{"formula": "amorphous SiO2 with 4.1 OH per nm²", "case": "bis(ethylcyclopentadienyl)ruthenium adsorbed on a full inhibitor layer of HCOOH (bound by HCOOH + OH* → CHO2* + H2O; 4.1 per nm²), 1.45 nm² cell", "xc": "optB88-vdW//r²SCAN+rVV10", "remark": "not checked against measurements; one patch of a glass that a learned potential made; the slab has a lower form", "adsorption energy of the intact molecule, negative when bound [eV]": -1.06}
{"formula": "amorphous Si3N4 with 4.3 NH2 and 4.3 NH per nm²", "case": "MoO2Cl2 adsorbed on a full inhibitor layer of phenol (bound by phenol → C6H5O* + H*; 1.7 per nm²), less one molecule per cell,, 1.16 nm² cell", "xc": "rev-vdW-DF2//r²SCAN+rVV10", "remark": "not checked against measurements; one patch of a glass that a learned potential made; the slab has a lower form", "adsorption energy of the intact molecule, negative when bound [eV]": -1.27}
{"formula": "bare W(110)", "case": "pentakis(dimethylamido)tantalum adsorbed on a full inhibitor layer of aniline (bound by aniline → C6H6N* + ½ H2; 2.0 per nm²), 1.48 nm² cell", "xc": "rev-vdW-DF2//r²SCAN+rVV10", "remark": "not checked against measurements", "adsorption energy of the intact molecule, negative when bound [eV]": -0.95}
{"formula": "bare Ru(0001)", "case": "dicarbonyl(cyclopentadienyl)(ethyl)ruthenium adsorbed on a full inhibitor layer of aniline (bound by aniline → C6H6N* + ½ H2; 1.9 per nm²), less one molecule per cell,, 1.57 nm² cell", "xc": "r²SCAN+rVV10", "remark": "not checked against measurements", "adsorption energy of the intact molecule, negative when bound [eV]": -3.20}